Computed values

Compound & Symmetry & Theory & Result \\
\hline
CaMnRhSi₂ & I4̄m2 & r2SCAN meta-GGA & Ca-3d N(E_F) per eV per Ca atom 0.22; Mn-3d N(E_F) per eV per Mn atom 0.50; Rh-4d N(E_F) per eV per Rh atom 0.40; Si-3p N(E_F) per eV per Si atom 0.23 \\
RbLiTlCl₃ & P2₁/m & r2SCAN+rVV10 shifted to the HSE06 gap & long-wavelength refractive index 1.70; ε_∞ 2.90; optical constant n at 589 nm 1.74; Δn (long-wavelength limit) 0.033; refractive-index anisotropy at 589 nm 0.037; Abbe no. 29 \\
Mg4RhCu & I422 & r2SCAN meta-GGA & reflectivity (450 nm) 63 %; reflectivity (550 nm) 64 %; reflectivity (633 nm) 67 %; reflectivity (650 nm) 67 % \\
ScCu₂Zn₂Ga₂ & C2/m & r2SCAN meta-GGA & cell volume per atom 15.1 Å3/atom \\
Zn7Al2 & P-31m & r2SCAN meta-GGA & shortest Zn–Zn bond length 2.69 angstrom; first-neighbor distance r(Zn–Al) 2.74 angstrom \\
Ba₄AsPO & Cmcm & HSE06 hybrid DFT & calculated smallest valence-to-conduction band separation at the same k-point 1.26 eV; bandgap calculated with spin–orbit coupling (SOC) 1.21 eV \\
Ca₂NiZn₃Ge₄ & P4̄m2 & r2SCAN meta-GGA & avg. Bader charge (Ca) 1.41 e; avg. Bader charge (Ni) -0.29 e; avg. Bader charge (Zn) -0.01 e; avg. Bader charge (Ge) -0.62 e \\
SnAs & I4mm & r2SCAN+rVV10 & optical dielectric constant (real part, 633 nm) 11; imaginary part of the dielectric constant at a wavelength of 633 nm 29 \\
La₂Mo₂N₅ & P4/mmm & r2SCAN meta-GGA & L* (CIELAB colour) 70; CIELAB a* (+ red, − green) -2; CIELAB b* (+ yellow, − blue) 1; chroma in the CIE L*a*b* colour space 2 \\
TiNb3Ga4 & Pmn21 & r2SCAN meta-GGA & maximum ρλ over the transport axes 25.6 ×10⁻¹⁶ Ω m² \\
BaSn₂IF₅ & Pmma & r2SCAN meta-GGA & ΔH_f -2.73 eV per atom \\
Mg₂Pd₄AuBi & R3̄m & r2SCAN meta-GGA & unscreened intraband plasma energy 4.96 eV; minimum unscreened plasma energy over polarizations 4.02 eV; plasmonic FOM (−Re ε/Im ε) at 633 nm 0.39; α_s (opaque sample) 37 %; VLT (10 nm film) 34 %; hyperbolic spectral bandwidth Δ(ħω) 0.00 eV \\
tetragonal CsAuCl₃ perovskite & I4/mmm & r2SCAN+rVV10 & Pugh's ratio B/G 2.15; longitudinal wave speed c_L 2.57 km/s; shear wave velocity 1.38 km/s; average elastic wave velocity v_m 1.54 km/s; θ_Debye 149 K; minimal lattice thermal conductivity (k_min) 0.31 W/(m·K) \\
BaFe₄InO₇ & P2₁ & r2SCAN+U shifted to the HSE06 gap & long-wavelength refractive index 2.13; ε_∞ 4.52; optical constant n at 589 nm 2.38; Δn (long-wavelength limit) 0.049; refractive-index anisotropy at 589 nm 0.237; optical absorption edge at 1 μm⁻¹ (direct transitions only) 2.16 eV \\
AgOsF₆ & R3̄ & r2SCAN meta-GGA & magnitude of m_s(Os) with SOC 1.35 μB \\
KIrHCl6 & P1 & r2SCAN+rVV10 & Néel transition temperature 43 K; mean-field transition temperature T_MF 104 K; Θ_CW -104 K; magnon band width 54 meV; max. magnon speed 43 km/s \\